DFT results

Hg3Ga2I2 in P2/m by r²SCAN+rVV10 => volume 32 Å³/atom
RbBeCl3 (rubidium beryllium chloride) in Cmc2_1 by r²SCAN+rVV10 => volume 25 Å³/atom
CuRh3O6 (copper rhodium oxide) in R3 by r²SCAN+U => volume 10 Å³/atom
RbAg7Br12 (rubidium silver bromide) in Im-3 by r²SCAN+rVV10 => volume 27 Å³/atom